First-principles data

Calculations on ThTcRuP2 (P4/nmm) with r²SCAN yield a density ρ of 9.75 g cm⁻³, an energy above the convex hull of competing phases of 117 meV/atom, a cohesive energy of 6.00 eV atom⁻¹ and a Fermi-level density of states of 0.61 per eV per atom.

Calculations on K₃VO₄·3H₂O (#146) with r²SCAN yield a density ρ of 2.03 g cm⁻³, an energy above the convex hull of competing phases of 40 meV/atom and a cohesive energy of 4.07 eV atom⁻¹.